MACE-MPA-0 (machine-learned potential) gives tetragonal Pt8Cu3Ag [P-4m2] (remark: doubtful: the cell and its end members may not have kept one structure) an energy of mixing from Pt2Ag and Pt2Cu in the Fd-3m structure of -0.293 meV/atom.